Computed values

| Compound | Case | Method | Remark | Average N–host bond length for N in the second atomic layer [angstrom] | Mean N–host bond length in the third atomic layer (between the dimer rows) [angstrom] | Mean nitrogen–host bond length in the fourth atomic layer between the dimer rows [angstrom] |
|---|---|---|---|---|---|---|
| Cl-terminated Ge(001)-(2×1) | neutral N atom on Ge's site, 1.28 nm² simulation cell | r²SCAN+rVV10 | includes a rearrangement of the surface | 1.95 | 1.97 | 1.97 |